DFT results

Calculations on a random atom in amorphous InGaZnO4 of low density (4.75 g/cm³) (defect-free) with HSE06 ΔSCF on r²SCAN geometries (remark: not checked against measurements; a learned potential made the glass) yield an average O 1s binding energy shift of the 4 O atoms coordinated by 1 In, 1 Ga and 2 Zn, with respect to the O average in the defect-free film of 0.16 eV, a mean core-level binding-energy shift ΔE_B of O 1s (4 sites bonded to 1 In and 2 Zn, zero at the O average of the defect-free film) of -0.45 eV, a mean Zn 2p core-level binding-energy shift over 16 sites (relative to the Zn mean in the defect-free film) of 0.00 eV, a Zn 2p chemical shift with respect to the average Zn 2p binding energy in the defect-free film, lowest of 16 sites of -0.65 eV, a XPS binding-energy shift of Zn 2p from the zinc average in the defect-free film (highest value among 16 sites) of 0.78 eV and a 1-standard-deviation spread of the Zn 2p XPS chemical shift over 16 sites of 0.44 eV.